{"compound": "BaAlSn", "space_group": "P-6m2, hexagonal", "system": "keeping the BaAlGe lattice", "method": "PET-MAD-S 1.6 (machine-learned potential)", "G_VRH [GPa]": 37.42, "aggregate Young's modulus Y (VRH) [GPa]": 95.63, "elastic modulus C11 [GPa]": 145.2, "elastic modulus C12 [GPa]": 73.34, "elastic modulus C13 [GPa]": 38.49, "elastic modulus C33 [GPa]": 88.96}
{"compound": "Sr2ZrPbO6", "space_group": "Fm-3m", "method": "MACE-MPA-0 (machine-learned potential)", "G_VRH [GPa]": 65.92, "aggregate Young's modulus Y (VRH) [GPa]": 170.7, "elastic modulus C11 [GPa]": 259.1, "elastic modulus C12 [GPa]": 78.17, "elastic modulus C44 [GPa]": 53.24, "Poisson's ratio (Voigt–Reuss–Hill average)": 0.295}